Simulation summary

compound, system, functional, remark, result
(2×1) phase of H-covered Si(001), "reaction H* + H* → H2(g) (recombinative desorption; both atoms leave one Ge atom) with both atoms from the first of two neighbouring top atoms that aren't dimerised (GeH-H and GeH-H), 2.36 nm² supercell", transition-state theory on HSE06-D3(BJ)//r2SCAN+rVV10, r2SCAN+rVV10 missed its lab check on barriers, log10 k (k in s⁻¹) at 400 °C 1.2; log10 k (k in s⁻¹) at 600 °C 4.1; log10 k (k in s⁻¹) at 800 °C 5.9; log10 k (k in s⁻¹) at 1000 °C 7.2
amorphous SiO2 surface bearing 4.1 OH per square nanometer, "etch step (*O)2SiF2 + H2O(g) + H2O(g) → (*O)SiF2(OH) + *OH + H2O(g) (H2O breaking the Si-O back bond, with a second H2O as the proton's relay; once the site has reacted with 1 HF), fourfold-coordinated Si, initially 1.57/1.58 Å from its F neighbors and 1.60/1.61 Å from its O neighbors, 1.61 Å bond dissociates, 1.45 nm² simulation cell", transition-state theory on RPBE//r2SCAN+rVV10, "r2SCAN+rVV10 missed its lab check on barriers; one patch of a glass that a learned potential made; one site of one small amorphous model; the surface is metastable, as it has a lower form", log10 of the rate constant in s⁻¹ for reaction from the adsorbed state at 25 °C -10.6; log10 of the rate constant in s⁻¹ for reaction from the adsorbed state at 250 °C -1.6; log10 of the rate constant in s⁻¹ for reaction from the adsorbed state at 600 °C 3.1